Calculated properties

Within PBEsol on HSE06 geometries, Pt on Ga's site in zinc-blende GaAs (F-43m) (charge -2, spin 1/2, about Cs symmetry, nucleus: As with 3 Ga at 2.40 to 2.43 Å and 1 Pt at 2.41 Å, 2.41 Å from the atom with the most spin, mean of 2 alike) is found to have an arsenic-75 quadrupolar coupling constant C_Q of -59.1 MHz and a spin density integrated over the atom's Voronoi cell of 0.047 electrons. As on Si's site next to Ti on Si's site in 4H-SiC (P63mc) (4H polytype, charge 0, spin 1/2, on the hexagonal site of Si and the quasi-cubic site of Si, about Cs symmetry, nucleus: As with 4 C at 1.89 to 1.94 Å, part of the defect, 3.2 Å from the atom with the most spin) was studied in PBEsol on HSE06 geometries, where its arsenic-75 quadrupolar coupling constant C_Q equals -27.5 MHz and its spin density integrated over the atom's Voronoi cell equals 0.033 electrons.